{"formula": "CrZr4N5", "sg": "Immm", "case": "(010) surface, 6.8 Å thick layer", "xc": "GGA-PBEsol", "density of states within about 0.2 eV of the Fermi level [states/eV per atom]": 0.341, "spin polarisation near the Fermi level [%]": 5.87, "largest spin moment on one atom [μB]": 2.484}
{"formula": "wurtzite indium phosphide", "sg": "P63mc", "case": "(11-20) surface, 6.3 Å thick layer", "lab value": "InP (F-43m): ionisation energy 5.75 eV", "xc": "r²SCAN", "ionization energy [eV]": 5.69}
{"formula": "RbCsSCl6", "sg": "F-43m", "xc": "PBE+D3(BJ)", "calculated widest gap near the Fermi level [eV]": 2.229, "calculated gap between filled and empty levels [eV]": 2.229}
{"formula": "AlGa3N4", "sg": "C2/m", "case": "point defect Ga(Al) (q = 0), cell size N_atoms = 32", "xc": "GGA-PBE", "mean outward shift of the defect site's first shell of neighbours [Å]": 0.042, "largest shift of a host atom [Å]": 0.045}
{"formula": "La2YLuO6", "sg": "P3m1", "xc": "MACE-MPA-0+D3(BJ) (machine-learned potential)", "lowest optical phonon at the zone centre (negative if imaginary) [cm⁻¹]": 55.70}
{"formula": "CuCo", "sg": "R-3m", "case": "(11-20) surface, 6.1 Å thick layer", "xc": "GGA-PBE", "density of states within about 0.2 eV of the Fermi level [states/eV per atom]": 0.908, "spin polarisation near the Fermi level [%]": -66.61, "largest spin moment on one atom [μB]": 1.790}
{"formula": "Ga3AsP2", "sg": "P4mm", "xc": "r²SCAN", "remark": "doubtful: it includes the strain energy of another functional's geometry", "formation energy [eV/atom]": -0.03}
{"formula": "GeSiO4", "sg": "P21", "xc": "GGA-PBEsol", "remark": "doubtful", "mean distance to the nearest neighbour [Å]": 1.678, "mean distance from Ge to its 4 nearest neighbours [Å]": 1.765}